Computed values

According to r2SCAN+rVV10, the reaction Cl* + RuO4 → RuO4Cl* (bound by one of its O in the place of that Cl) on m-HfO₂(-111) with surface chlorine in both bridging (6.9 nm⁻²) and terminal (2.3 nm⁻²) positions (slab cell with a surface area of 1.31 nm²) (remark: includes the strain of a crowded layer) has a length of the new Ru-Cl bond in the product of 2.35 Å and a length of the new O-Hf bond in the product of 1.99 Å.